DFT results

gas-phase dissociative electron attachment e⁻ + MoCl3(OiPr) → MoCl3⁻ + OiPr; PBE0-D3(BJ)//ωB97X-D3(BJ) (remark: not checked against measurements); Eth (thermochemical, 0 K) 0.94 eV
the gas-phase ion-pair formation e⁻ + MoO(NMe2) → MoO⁺ + NMe2⁻ + e⁻; ωB97M-V//ωB97X-D3(BJ) (remark: not checked against measurements; a ground state's spin is unsure); Eth (thermochemical, 0 K) 10.63 eV
the gas-phase dissociative ionization e⁻ + SiF(NH2) → Si(NH2) + F⁺ + 2 e⁻; PBE0-D3(BJ)//ωB97X-D3(BJ) (remark: not checked against measurements); Eth (thermochemical, 0 K) 23.54 eV
the gas-phase dissociative electron attachment e⁻ + TaCl2(OMe) → TaCl(OMe)⁻ + Cl; CCSD(T)//ωB97X-D3(BJ) (remark: not checked against measurements; a ground state's spin is unsure); Eth (thermochemical, 0 K) 3.76 eV